First-principles data

Crystal & Case & Functional & Remark & Result \\
\hline
H/Si(110) (H-capped everywhere but the reacting site) & band of the Si-H stretch of SiH bonded to three Si (3 modes per cell) at the reacting site after the step AsH3(g) → AsH2* + H* (at two bonded surface atoms (bare Si and bare Si)), 1.3 nm² cell & r2SCAN+rVV10 & the product may have lower forms & harmonic vibrational frequency of the band's lowest mode 2140 1/cm; harmonic wavenumber of the highest mode in the band 2173 1/cm \\
amorphous SiO$_2$ surface with 4.1 OH groups per nm² & band of the antisymmetric deformation of CH3 bonded to Si (6 modes per cell) at the reacting site after the step O-H* + SiMe3(OEt) → O-SiMe3* + EtOH, 1.5 nm² cell & r2SCAN+rVV10 & such values missed their lab check in r2SCAN+rVV10; one small patch, and a learned potential made the glass; the product may have lower forms & harmonic vibrational frequency of the band's lowest mode 1428 1/cm; harmonic wavenumber of the highest mode in the band 1453 1/cm \\
Ge(100)-(2×1), with one OH and one H on each dimer, and every OH on the same side of the row & band of the rock of CH3 bonded to C (the 2nd highest in wavenumber of 3 such; 3 modes per cell) at the reacting site after the step O-H* + Hf(NEtMe)4 → O-Hf(NEtMe)3* + HNEtMe, 1.3 nm² cell & r2SCAN+rVV10 & the product may have lower forms & harmonic vibrational frequency of the band's lowest mode 888 1/cm; harmonic wavenumber of the highest mode in the band 907 1/cm; harmonic wavenumber ν̃ probed by a surface-normal electric field 904 1/cm; harmonic frequency ω as probed by a surface-parallel IR field 891 1/cm \\
β-Si$_3$N$_4$(10$\bar{1}$0) surface terminated with 4.5 NH$_2$ and 4.5 NH per nm² & band of the wag of NH2 bonded to Si (mixed with the motion of the slab's own bonds; Si-N stretch of NH2 bonded to Si; 6 modes per cell), 1.3 nm² cell & r2SCAN+rVV10 & such values missed their lab check in r2SCAN+rVV10; less sure, as it couples to atoms that were held & harmonic vibrational frequency of the band's lowest mode 704 1/cm; harmonic wavenumber of the highest mode in the band 732 1/cm \\